Simulation summary

CCSD(T)//ωB97X-D3(BJ) gives the gas-phase dissociative electron attachment e⁻ + TaHF3 → TaHF2⁻ + F (remark: not checked against measurements) a thermochemical onset at 0 K of 5.02 eV.